Computed values

Formula & Symmetry & System & Method & Density of states N(E) averaged over approximately E$_{F}$ ± 0.2 eV [states/eV per atom] \\
\hline
(110) Ru$_{3}$Sc$_{4}$Si surface & P4/mmm & 9.1 Å film & optB88-vdW & 0.815 \\